DFT results

Compound	Space group	System	Functional	Remark	Result
clean Ru(10-10) single-crystal surface	-	ordered monolayer of the carboxylic acid C5H10O2 (R-COOH → RCOO* + ½ H2, R = butyl), 3.49 molecules/nm², 2 per cell	BEEF-vdW on rev-vdW-DF2 geometries	this kind of calculation missed its lab check; such changes were mostly too negative	change in work function on coating -1.11 eV
oxygen vacancy close to the interface between amorphous Al2O3 and (-201) β-Ga2O3	-	3.1 Å from interface 1 in a-Al2O3, coordinated by 3 Al	HSE06	one site in one model	net spin moment (charge state +2) 0.00 μB; shortest distance across the vacancy, Al-Al (charge state +2) 3.77 Å
single Co adatom on Mo(110) with 0.25 ML Ag substituted into the top layer	-	-	transition-state theory on r2SCAN+rVV10	not checked against measurements; functionals disagree on its spin; the added element's arrangement is assumed; the prefactor is assumed, and may be tenfold off	rate per path of exchange with a surface atom (25 °C) 1.6e-11 s⁻¹; rate per path of exchange with a surface atom (100 °C) 7.8e-07 s⁻¹; rate per path of exchange with a surface atom (250 °C) 0.18 s⁻¹; rate per path of exchange with a surface atom (400 °C) 160 s⁻¹
SiC	P6_3mc	oxygen interstitial at the 90-degree C-core basal-plane Shockley partial, 4H polytype, Burgers vector 1/3⟨1-100⟩, line along ⟨11-20⟩, glide plane (0001), core structure: glide set, with the double-period reconstruction, one defect per 12.3 Å of line	r2SCAN	this method missed its lab check in Si; the core shifts or is rebuilt, so it depends on the defects' spacing	binding energy to the dislocation (positive if they attract, Fermi level at mid-gap, charge +1 at the core and 0 in the bulk) 4.50 eV; binding energy to the dislocation (positive if they attract, charge -2) 3.08 eV
zinc-blende AlP	-	point defect Te_P, under the most favourable growth conditions for the dopant, Δμ_Te = -0.95 eV and Δμ_P = -1.49 eV relative to the elemental phases	r2SCAN with HSE06 band edges + a hydrogenic model with r2SCAN's band mass	not checked against measurements	formation energy with Fermi level at valence band top (charge 0) 1.15 eV
hexagonal La2O3	-	point defect Sn_La, charge -2, spin 1/2, about C1 symmetry, nucleus: La with 7 O at 2.34 to 3.05 Å, 3.67 Å from the atom with the most spin	HSE06	this charge is never the stable one; the isotropic part lacks core polarization	principal ¹³⁹La hyperfine value (smallest in size) 18.1 MHz; principal ¹³⁹La hyperfine value (middle in size) 19.8 MHz; principal ¹³⁹La hyperfine value (largest in size) 32.9 MHz
Al3Ti	I4/mmm	random distribution of Ti on the Al sublattice, D022 structure, 12.0 per 100 lattice sites (16% of the Al sites), ferromagnetic starting moments	LDA on PBEsol geometries	from only two cells; relaxed without spin	density of states at the Fermi level 0.76 states/(eV atom)
polar orthorhombic HfO2	Pca2_1	(Y_Hf–F_O) defect complex, charge -1, spin 1/2, on the O site with 3 Hf at a mean 2.10 Å, about C1 symmetry, nucleus: Hf with 7 O at 2.04 to 2.27 Å, 5.75 Å from the atom with the most spin	r2SCAN on HSE06 geometries	this charge is never the stable one; the electron may be partly the host's own	net spin on the atom (in its Voronoi cell) 0.004 electrons
3C-GaP	-	(H_i–Zn_Ga) defect complex, -1 charge state, S = 1/2, symmetry close to Cs	HSE06	this charge is never the stable one	net spin on all the Ga atoms 0.42 electrons; net spin on all the H atoms 0.21 electrons; net spin on all the P atoms 0.34 electrons; net spin on all the Zn atoms 0.03 electrons
amorphous phase of In-Ga-Zn-O with 3:1:1 cation stoichiometry	-	O atom (bonded to 1 In and 2 Ga; 3.21 Å from the defect) at interstitial H (charge -1; as a hydroxyl; nearest metals Ga at 2.4 Å, Zn at 2.5 Å, In at 2.6 Å, In at 2.8 Å and In at 2.9 Å)	HSE06 on r2SCAN geometries	such values missed their lab check; a learned potential made the glass; it may ionize in a larger cell; metals trap two of the electrons, and in HSE06 such forms are almost never as stable as charge +1; includes a lasting rearrangement of the glass	quadrupole coupling C_Q of ¹⁷O 4.83 MHz
C	Fd-3m	point defect Zn_C, total magnetic moment 2 μB for q = 0 and 1 μB for q = -1	HISS	the spin is unsure; such values missed their lab check	emission width at 0 K (electron capture at charge 0) 0.27 eV; emission width at 0 K (hole capture at charge -1) 0.26 eV
Al(CH3)ClI(ads) → Al(CH3)I(ads) + Cl(ads) on Al/Cu-terminated θ-CuAl2(101)	-	-	rev-vdW-DF2	this method puts whole depositions too far uphill	reaction energy (each species adsorbed separately) 0.05 eV
amorphous phase of In-Ga-Zn-O with 1:4:1 cation stoichiometry	-	Zn atom (bonded to 4 O; 3.97 Å from the defect) at an O vacancy holding one H (charge +1; as H on metal; the missing O was bonded to 2 Ga and 1 Zn; nearest metals Zn at 1.6 Å, Ga at 1.7 Å, Ga at 3.1 Å, Ga at 3.1 Å and Ga at 3.3 Å)	HSE06 on r2SCAN geometries	such values missed their lab check; a learned potential made the glass	quadrupole coupling C_Q of ⁶⁷Zn 23.1 MHz
amorphous phase of In-Ga-Zn-O with 4:1:1 cation stoichiometry	-	O atom (neighbours Ga at 1.85 Å (which has 4 O), In at 2.10 Å (4 O), In at 2.49 Å (6 O)), undefected host, quenched structure no. 7	r2SCAN ΔSCF	not checked against measurements; a learned potential made the glass	core-level O 1s binding-energy shift (relative to its element's mean in the defect-free film) 0.14 eV
Ge(111):H (1 H per top Ge)	-	etch step (*Ge)GeHCl2 + HCl(g) → *GeH + GeHCl3(g) (HCl breaking the last Ge-Ge back bond), supercell cross-section 1.25 nm²	HSE06-D3(BJ)//r2SCAN+rVV10	r2SCAN+rVV10 missed its lab check on barriers; a lower path may exist	activation barrier (from the adsorbed state) 2.02 eV; transition-state energy (relative to the separated reactants) 1.75 eV; reverse barrier (from the adsorbed products) 1.81 eV
otherwise H-covered Al0.5Ga0.5N(0001)	-	reaction NH2* + H* → NH3(g) (recombinative desorption) at two neighbouring top atoms (Ga-NH2 and Ga-H), θ(H) = 3/4 of atop sites, 1.02 nm² surface cell	r2SCAN+rVV10	not checked against measurements; one random arrangement of the alloy; the surface rearranged as it relaxed	desorption energy of the gaseous product 1.83 eV